HSE06 gives substitutional cadmium in diamond cubic Si (Fd3̄m) (charge -1, spin 1/2, about Cs symmetry, nucleus: Si with 4 Si at 2.35 to 2.36 Å, 6.07 Å from the atom with the most spin, mean of 2 alike) (remark: sensitive to the k-mesh) a local spin population from Voronoi analysis of 0.025 electrons, an atomic s spin population ρs (PAW sphere) of 0.001 electrons, a spin-up minus spin-down p occupation in the atom's PAW sphere of 0.009 electrons and a d-projected spin magnetization within the atom's PAW sphere of 0.001 electrons.

HSE06 gives a tungsten-on-silicon substitution in 4H-SiC (4H polytype, charge +1, spin 1/2, on the quasi-cubic site of Si, about Cs symmetry, nucleus: Si with 4 C at 1.88 to 1.91 Å, 3.17 Å from the atom with the most spin, mean of 2 alike) a local spin population from Voronoi analysis of 0.008 electrons, an atomic s spin population ρs (PAW sphere) of 0.002 electrons and a spin-up minus spin-down p occupation in the atom's PAW sphere of 0.003 electrons.

PBEsol on HSE06 geometries predicts that Al on Si's site next to N on O's site in α-quartz SiO2 (P3221) (charge 0, spin 1, about C1 symmetry, nucleus: Si with 3 O at 1.59 Å and 1 N at 1.77 Å, 1.77 Å from the atom with the most spin) has a local spin population from Voronoi analysis of 0.010 electrons.

PBEsol on HSE06 geometries predicts that the hafnium vacancy in hafnon (HfSiO₄) (charge -3, spin 1/2, about Cs symmetry, nucleus: Hf with 8 O at 2.08 to 2.30 Å, 4.23 Å from the atom with the most spin) (remark: this charge is never the stable one) has a local spin population from Voronoi analysis of 0.000 electrons.

DD-PBE0 on HSE06 geometries gives C on Si's site next to O on N's site in β-Si3N4 (P63/m) (charge -2, spin 1/2, on the N site with 3 Si at a mean 1.74 Å, about C1 symmetry, nucleus: Si with 4 N at 1.74 to 1.76 Å, 2.92 Å from the atom with the most spin) a local spin population from Voronoi analysis of 0.018 electrons.

PBEsol on HSE06 geometries gives the nitrogen interstitial in monoclinic HfO₂ (P2₁/c) (charge +2, spin 1/2, about C1 symmetry, nucleus: Hf with 7 O at 2.03 to 2.43 Å, 3.28 Å from the atom with the most spin) a local spin population from Voronoi analysis of 0.010 electrons.

PBEsol on HSE06 geometries predicts that the oxygen vacancy in bixbyite Y₂O₃ (charge +1, spin 1/2, about C1 symmetry, nucleus: Y with 5 O at 2.18 to 2.30 Å, 4.25 Å from the atom with the most spin) has a local spin population from Voronoi analysis of 0.199 electrons.

DD-PBE0 on HSE06 geometries gives interstitial H next to interstitial N in wurtzite AlN (P63mc) (charge -1, spin 1/2, about Cs symmetry, nucleus: Al with 4 N at 1.76 to 1.92 Å, 1.76 Å from the atom with the most spin) (remark: this charge is never the stable one) a local spin population from Voronoi analysis of 0.000 electrons.

DD-PBE0 on HSE06 geometries predicts that a chromium-on-gallium substitution in InGaZnO₄ (P2/m) (Ga and Zn ordered in rows, charge +2, spin 1/2, about Cs symmetry, nucleus: Cr with 5 O at 1.63 to 2.15 Å, part of the defect and with the most spin) has a local spin population from Voronoi analysis of 1.032 electrons.